First-principles data

crystal	space group	method	maximum PM-phase persistent d-shell moment [μB]	instantaneous d-shell moment (maximum over sites) [μB]
PtMn	P4/mmm, #123	PBEsol+DMFT	3.762	3.892